We ran HSE06 (partly with r2SCAN force constants) + T-matrix and Boltzmann transport on a K-for-Si substitution (K(Si)) in 4H-SiC (4H, Si(k) site, charge state +1, 2 unpaired electrons, free-carrier scattering neglected, defect concentration 1 × 10²⁰ cm⁻³, directionally averaged) (remark: the same calculation in r2SCAN missed its lab check on dopants that give free carriers; the defect's scattering is probably a little low; leaves out scattering by the defect's spin or reorientation; from a small supercell, whose images affect the defect strongly) and found that its lattice thermal conductivity at 300 K (free paths limited by boundaries to 20 nm) is 24.4 W/(m K), its lattice thermal conductivity at 300 K (free paths limited by boundaries to 100 nm) is 50.0 W/(m K) and its lattice thermal conductivity at 300 K (free paths limited by boundaries to 1000 nm) is 82.3 W/(m K).